Hf2TiMnAl3 (P6mm) by r²SCAN (remark: doubtful) => density of states within about 0.4 eV of the Fermi level 0.537 states/eV per atom, spin polarisation near the Fermi level 31.38 %, largest spin moment on one atom 3.416 μB
CdPbSb2 (I-42d), on the lattice of CdSnSb2 by r²SCAN => theoretical band gap 0.00 eV
PdScP (F-43m) by WC => volume 17.4 Å³ per atom
ZnMg5O6 (R32), +0.5% biaxial strain in the (0001) plane by WC => volume 11.4 Å³ per atom
HgSnSe2 (Pmmn) by sX-LDA => theoretical band gap 0.00 eV
CuPd (R-3m) by GGA-PBEsol => density of states within about 0.4 eV of the Fermi level 1.111 states/eV per atom
ordered Mg0.5Zn0.5O (Cmmm), +0.5% biaxial strain in the (001) plane by GGA-PBEsol => energy relative to the unstrained cell 0.093 meV/atom, mean in-plane stress, positive in tension 0.644 GPa
Sn2NiAuPd (P3m1) by RPA@r²SCAN => formation energy -0.27 eV per atom
Sn4GeS4Se6 (P3m1) by HSE06+D3(BJ) => theoretical band gap 0.70 eV
Cu2Mg2Ba3As4 (P-3m1) by GGA-PBEsol => theoretical band gap 0.16 eV
BiSeBr (bismuth selenobromide) (P63mc) by r²SCAN+D3(BJ) => volume 31.7 Å³ per atom
CuCsS (Cmcm) by MACE-MPA-0 (machine-learned potential) => shear modulus (Hill average) 5.46 GPa, Young's modulus (Hill average) 14.62 GPa, Poisson's ratio (Hill average) 0.339, longitudinal speed of sound in a polycrystal 2.654 km/s, transverse speed of sound in a polycrystal 1.310 km/s, elastic Debye temperature 128.3 K